Computed values

Compound; Symmetry; System; Method; Shear modulus G [GPa]; Young's modulus [GPa]
rhombohedral Y2ZrBe4S; R-3m; -; r2SCAN meta-GGA; 73; 174
trigonal ReOs3B2; P3m1; -; r2SCAN meta-GGA; 235.4; 587
orthorhombic EuNi2B6; Cmmm; -; DFT (PBE); 130; 320
AuCu3-type LuPt3; -; -; r2SCAN meta-GGA; 86; 226
hexagonal TlSnSbSe3; P63; -; r²SCAN+rVV10; 9.6; 25.7
tetragonal AgBi2O2Cl3; I4/mmm; -; r²SCAN+rVV10; 19.5; 52.5
tetragonal RbNaS; P4/nmm; -; DFT (PBE); 12; 30
hexagonal LaAuGe; P-6m2; without spin polarization; r2SCAN meta-GGA; 39; 101